{"formula": "cubic ZnTe", "sg": "No. 216", "case": "under biaxial strain of -1.5% in the (110) plane", "xc": "MACE-MPA-0 (machine-learned potential)", "E(ε) − E(0) [meV atom⁻¹]": 3.634, "mean in-plane stress (negative in compression) [GPa]": -1.306}
{"formula": "cuprite Cu2O", "case": "+0.5% uniaxial strain parallel to [001]", "xc": "PET-OMat-S (machine-learned potential)", "E(ε) − E(0) [meV atom⁻¹]": -0.030, "σ (uniaxial, tension positive) [GPa]": -0.127}
{"formula": "rhombohedral ordered In0.5Ga0.5N", "sg": "No. 160", "case": "+2.4% uniaxial strain parallel to [0001]", "xc": "LDA", "E(ε) − E(0) [meV atom⁻¹]": 6.773, "σ (uniaxial, tension positive) [GPa]": 6.861}
{"formula": "zinc blende BeSe", "sg": "No. 216", "case": "[111] axis strained by +1.5%, remaining dimensions unchanged", "xc": "PBEsol", "E(ε) − E(0) [meV atom⁻¹]": 1.872, "σ (uniaxial, tension positive) [GPa]": 2.443}